We ran r2SCAN+rVV10 on wurtzite Al0.75Sc0.25N with Mg on 4.17% of the cation sites and Hf on 4.17% of the cation sites (stress-free, one quasi-random Al32Sc12Hf2Mg2N48 cell, single domain) (remark: this method missed its lab check) and found that its d33 is 18.6 pm/V, its d31 is -6.9 pm/V, its d15 is -2.7 pm/V and its clamped-film piezoelectric coefficient d33,f along c is 10.62 pm/V. When In/Ta co-substituted Pca2₁ Hf0.5Zr0.5O2 (In on 12.5% of cation sites, Ta on 12.5% of cation sites) (stress-free, one Hf12Zr12In4Ta4O64 SQS, monodomain, 1 = long axis, 3 = polarization direction with fluorite as the nonpolar reference) is calculated with PBEsol (remark: not checked against measurements), the d33 is -2.5 pm/V, the d31 is -5.7 pm/V, the d32 is -1.6 pm/V, the d15 is -4.3 pm/V, the d24 is 8.1 pm/V and the clamped-film piezoelectric coefficient d33,f along c is -4.55 pm/V.